Task: estimate the PBEsol result for CdMgSSe [Pmm2] (biaxial ε_∥ = -3%, (001) plane).
Answer: longest Se bond length in the first coordination shell 2.603 Å and out-of-plane strain normal to (001) 4.318 %

Task: estimate the r2SCAN result for Al2GaInSe6 [Cm] (biaxial ε_∥ = +1.2%, (001) plane).
Answer: longest Se bond length in the first coordination shell 2.691 Å and out-of-plane strain normal to (001) -0.402 %